{"formula": "monoclinic Cs3Tl2InO6", "sg": "C2/m, #12", "xc": "DFT-LDA", "remark": "doubtful: it includes the strain energy of another functional's geometry", "mixing energy relative to CsTlO2 and CsInO2 in the R-3m structure [meV/atom]": 0.504}